First-principles data

ZrSSe, nanosheet by PET-MAD-S 1.6 (machine-learned potential) → mean in-plane Young's modulus of the sheet 70.09 N/m
Mn2STe [R-3m, no. 166], uniaxial strain ∥ [0001]: -1.2% by DFT-PBEsol → mean transverse strain 0.259 %